Computed values

At the r2SCAN+rVV10 level, the (010) surface of SnSi3 (Imm2) (19.8 Å film with H-terminated surfaces) shows an electron affinity of 4.0 eV.
At the HSE level, the (11-20) surface of CuGeAsS (R3m) (thickness t = 9.6 Å) shows an electron affinity of 4.6 eV.
At the r²SCAN level, the (010) surface of SrLiAs (Pnma) (thickness t = 4.5 Å) shows an electron affinity of 2.2 eV.
At the r2SCAN+SOC level, the (100) surface of CdCu2SiS4 (I-42m) (thickness t = 5.4 Å) shows an electron affinity of 4.6 eV.
At the HISS level, the (100) surface of Tl5LaS4 (C2/m) (thickness t = 16.6 Å) shows an electron affinity of 3.5 eV.
According to LDA, the (010) surface of Zn3CdS3Se (Cm) (thickness t = 9.8 Å) has an electron affinity of 4.3 eV.
According to HISS, the (100) surface of ScAlO3 perovskite (Pnma) (10.4 Å film) has an electron affinity of 2.4 eV.
According to HSE, the (110) surface of Ti3Pb2O8 (C2/m) (thickness t = 10.6 Å) has an electron affinity of 2.4 eV.
At the SCAN+rVV10 level, a 2D slab of PtS2 (platinum disulfide) (Pbca) (2 monolayers) shows an electron affinity of 3.7 eV.
At the mBEEF level, a 2D slab of TaSe2H (R3m) (2 monolayers) shows an electron affinity of 3.9 eV.
At the HSE06+D3 level, a 2D slab of Si2Te2I (P-1) (2 monolayers) shows an electron affinity of 3.2 eV.
At the TM level, a 2D slab of LaFAt2 (R3m) (3 monolayers) (remark: doubtful: the result may have an error that comes from the set-up or the analysis) shows an electron affinity of 3.5 eV.
According to GGA-PBEsol, the (001) surface of LaSe2 (lanthanum diselenide) (P2_1/c) (thickness t = 16.8 Å) has an electron affinity of 3.9 eV.
According to rev-vdW-DF2, a 2D slab of SnGeSSe (P2_1/m) (2 monolayers) has an electron affinity of 4.0 eV.
According to HSE, the (11-20) surface of Ga3In2PSb4 (R3m) (thickness t = 4.3 Å) has an electron affinity of 3.6 eV.
According to HSE, a 2D slab of PtSnTiS6 (Cm) (2 monolayers) (remark: doubtful) has an electron affinity of 5.0 eV.